First-principles data

## monoclinic MoPt4 (C2/m, #12), zinc on the platinum site, site fraction 1/24
HSE12s results
density of states within about 0.4 eV of the Fermi level: 0.561 states/eV per atom

## L12 NbRu3 (Pm-3m), Zr substituting for Ru, 1 in 24
HSE12 results
density of states within about 0.4 eV of the Fermi level: 0.738 states/eV per atom

## cubic MgZrCu4 (F-43m, #216), neutral magnesium antisite on the zirconium site, 24-atom supercell
GGA-PBEsol results
density of states within about 0.4 eV of the Fermi level: 0.475 states/eV per atom

## tetragonal Sr2Pt3AgAl4 (P-4m2, #115), neutral strontium vacancy, 30-atom supercell
r²SCAN results
density of states within about 0.4 eV of the Fermi level: 0.469 states/eV per atom

## IrAl6Si2 (P31m)
GGA-PBEsol results
density of states within about 0.4 eV of the Fermi level: 0.238 states/eV per atom

## cubic Ti3Si (Pm-3n, #223), hafnium on the titanium site, site fraction 1/24
r2SCAN+SOC results
density of states within about 0.4 eV of the Fermi level: 1.316 states/eV per atom

## tetragonal La2Cu3AuAs4 (P-4m2, #115), neutral arsenic vacancy (site 1 of 3), 40-atom supercell
vdW-DF2 results
density of states within about 0.4 eV of the Fermi level: 0.234 states/eV per atom

## L1₁-ordered PtCu, tin on the platinum site, 6.25% Sn doping
GGA-PBEsol results
density of states within about 0.4 eV of the Fermi level: 0.507 states/eV per atom